Simulation summary

Task: estimate the r2SCAN+rVV10 result for cubic Cd3N2 (space group Ia-3, #206) (non-spin-polarized).
Answer: theoretical density 7.71 g/cm3, crystal binding energy relative to isolated atoms 2.33 eV per atom and total density of states (TDOS) at EF 0.02 per eV per atom
When Cd3N2 (Ia-3) is measured, the density is 7.67 g/cm³.

Task: estimate the DFT (r2SCAN) result for monoclinic Mg2RhGe2 (space group C2/m, #12).
Answer: theoretical density 5.55 g/cm3, formation energy ΔEcp relative to the most competing phases 36 meV atom⁻¹, crystal binding energy relative to isolated atoms 3.76 eV per atom and total density of states (TDOS) at EF 0.26 per eV per atom

Q: What does DFT (r2SCAN) give for monoclinic Mg2VN3 (space group Cc, #9)?
A: The theoretical density is 3.95 g/cm3, the formation energy ΔEcp relative to the most competing phases is 45 meV atom⁻¹ and the crystal binding energy relative to isolated atoms is 4.86 eV per atom.

Task: estimate the r2SCAN+rVV10 result for olivine LiNiPO4.
Answer: theoretical density 3.96 g/cm3, formation energy ΔEcp relative to the most competing phases -17 meV atom⁻¹ and crystal binding energy relative to isolated atoms 5.28 eV per atom

Task: estimate the DFT (r2SCAN) result for triclinic Sn8Ge15ReO48 (space group P1, #1).
Answer: theoretical density 5.18 g/cm3, formation energy ΔEcp relative to the most competing phases 115 meV atom⁻¹ and crystal binding energy relative to isolated atoms 4.88 eV per atom

Task: estimate the DFT (r2SCAN) result for cubic Li6Hg2O (space group Fm-3m, #225).
Answer: theoretical density 5.43 g/cm3, formation energy ΔEcp relative to the most competing phases 55 meV atom⁻¹, crystal binding energy relative to isolated atoms 2.29 eV per atom and total density of states (TDOS) at EF 0.28 per eV per atom

Q: What does DFT (r2SCAN) give for monoclinic Sr4Cu2O7 (space group P21/c, #14)?
A: The theoretical density is 5.45 g/cm3, the formation energy ΔEcp relative to the most competing phases is -33 meV atom⁻¹ and the crystal binding energy relative to isolated atoms is 4.88 eV per atom.

Task: estimate the DFT (r2SCAN) result for tetragonal LiBa2ScO4 (space group P4/mmm, #123).
Answer: theoretical density 4.77 g/cm3 and crystal binding energy relative to isolated atoms 5.54 eV per atom

Q: What does DFT (r2SCAN) give for Hf8C3N4 (space group C2/m)?
A: The theoretical density is 13.20 g/cm3, the formation energy ΔEcp relative to the most competing phases is 25 meV atom⁻¹, the crystal binding energy relative to isolated atoms is 7.70 eV per atom and the total density of states (TDOS) at EF is 0.18 per eV per atom.

Task: estimate the DFT (r2SCAN) result for tetragonal Zr2CdAl (space group P4/mmm, #123).
Answer: theoretical density 6.56 g/cm3, formation energy ΔEcp relative to the most competing phases 70 meV atom⁻¹, crystal binding energy relative to isolated atoms 4.30 eV per atom and total density of states (TDOS) at EF 0.81 per eV per atom

Q: What does DFT (r2SCAN) give for tetragonal MgBeSi2P4 (space group I-4, #82)?
A: The theoretical density is 2.36 g/cm3, the formation energy ΔEcp relative to the most competing phases is 52 meV atom⁻¹ and the crystal binding energy relative to isolated atoms is 3.99 eV per atom.

Q: What does DFT (r2SCAN) give for orthorhombic Hg3SbO4(BO3) (space group Pna21, #33)?
A: The theoretical density is 7.90 g/cm3, the formation energy ΔEcp relative to the most competing phases is 185 meV atom⁻¹ and the crystal binding energy relative to isolated atoms is 3.54 eV per atom.

Task: estimate the DFT (r2SCAN) result for trigonal Ba3MgTa2O9 (space group P-3m1, #164).
Answer: theoretical density 7.61 g/cm3, formation energy ΔEcp relative to the most competing phases -69 meV atom⁻¹ and crystal binding energy relative to isolated atoms 6.60 eV per atom
Experiment gives it a density of 7.637 g/cm³ (perovskite, theoretical density from lattice constants).

Q: What does r2SCAN+rVV10 give for CaAuIn (space group Pnma)?
A: The theoretical density is 8.29 g/cm3, the formation energy ΔEcp relative to the most competing phases is -44 meV atom⁻¹, the crystal binding energy relative to isolated atoms is 3.64 eV per atom and the total density of states (TDOS) at EF is 0.38 per eV per atom.

Q: What does DFT (r2SCAN) give for orthorhombic Na5Hg2 (space group Ibam, #72)?
A: The theoretical density is 4.26 g/cm3, the formation energy ΔEcp relative to the most competing phases is 7 meV atom⁻¹, the crystal binding energy relative to isolated atoms is 1.07 eV per atom and the total density of states (TDOS) at EF is 0.36 per eV per atom.

Q: What does r2SCAN+rVV10 give for SrIr2Ge2 (space group I4/mmm)?
A: The theoretical density is 10.93 g/cm3, the formation energy ΔEcp relative to the most competing phases is -101 meV atom⁻¹, the crystal binding energy relative to isolated atoms is 5.77 eV per atom and the total density of states (TDOS) at EF is 0.24 per eV per atom.

Task: estimate the DFT (r2SCAN) result for tetragonal Ba2YO4 (space group I4/mmm, #139).
Answer: theoretical density 5.51 g/cm3, formation energy ΔEcp relative to the most competing phases 115 meV atom⁻¹, crystal binding energy relative to isolated atoms 5.69 eV per atom and total density of states (TDOS) at EF 0.57 per eV per atom

Q: What does DFT (r2SCAN) give for triclinic Na2UW2O10 (space group P-1, #2)?
A: The theoretical density is 6.60 g/cm3, the formation energy ΔEcp relative to the most competing phases is -16 meV atom⁻¹ and the crystal binding energy relative to isolated atoms is 6.08 eV per atom.

Task: estimate the DFT (r2SCAN) result for tetragonal ScNbSb (space group I4/mmm, #139).
Answer: theoretical density 6.78 g/cm3, formation energy ΔEcp relative to the most competing phases 34 meV atom⁻¹, crystal binding energy relative to isolated atoms 5.05 eV per atom and total density of states (TDOS) at EF 0.59 per eV per atom

Q: What does DFT (r2SCAN) give for orthorhombic Ti4AlSi7 (space group Pmm2, #25)?
A: The theoretical density is 4.01 g/cm3, the formation energy ΔEcp relative to the most competing phases is -6 meV atom⁻¹, the crystal binding energy relative to isolated atoms is 5.14 eV per atom and the total density of states (TDOS) at EF is 0.23 per eV per atom.

Q: What does DFT (r2SCAN) give for monoclinic CaIrO4 (space group P21, #4)?
A: The theoretical density is 6.71 g/cm3, the formation energy ΔEcp relative to the most competing phases is 55 meV atom⁻¹, the crystal binding energy relative to isolated atoms is 5.02 eV per atom and the total density of states (TDOS) at EF is 0.14 per eV per atom.

Task: estimate the DFT (PBEsol) result for TiNiSi-type LaPtSn.
Answer: theoretical density 10.72 g/cm3, formation energy ΔEcp relative to the most competing phases 26 meV atom⁻¹ and total density of states (TDOS) at EF 0.76 per eV per atom

Task: estimate the DFT (r2SCAN) result for tetragonal VGa (space group P4/mmm, #123).
Answer: theoretical density 6.98 g/cm3, formation energy ΔEcp relative to the most competing phases -9 meV atom⁻¹, crystal binding energy relative to isolated atoms 4.06 eV per atom and total density of states (TDOS) at EF 0.50 per eV per atom

Q: What does r2SCAN+rVV10 give for zinc-blende HgTe?
A: The theoretical density is 7.84 g/cm3, the crystal binding energy relative to isolated atoms is 1.78 eV per atom and the total density of states (TDOS) at EF is 0.005 per eV per atom.
Experiment gives HgTe (F-43m) a density of 8.17 g/cm³ and a cohesive energy of 1.64 eV per atom.